DFT results

A pair made of calcium on the hafnium site and an oxygen-site vacancy in baddeleyite-type hafnium(IV) oxide (charge -2, on the O site with 3 Hf at 2.04 to 2.14 Å, atom: Hf with 6 O at 2.06 to 2.40 Å, 1.9 Å from the defect) was studied in r2SCAN (remark: the vacancy's electrons may be shared out unevenly), where its ground-state Bader charge of Hf equals 1.96 e and its Δq_Bader(Hf) relative to the pristine bulk equals -0.69 e.